3C-silicon carbide, point defect Ba_C, charge +4, no free-carrier scattering, 1e20 defects/cm³; r2SCAN + T-matrix and Boltzmann transport (remark: this method missed its lab check on dopants that give free carriers; the defect's scattering is probably a little low); mean phonon-defect scattering rate (2 THz): 120 ns⁻¹; mean phonon-defect scattering rate (3 THz): 22 ns⁻¹; mean phonon-defect scattering rate (4 THz): 19 ns⁻¹; mean phonon-defect scattering rate (6 THz): 48 ns⁻¹; mean phonon-defect scattering rate (8 THz): 170 ns⁻¹; mean phonon-defect scattering rate (12 THz): 200 ns⁻¹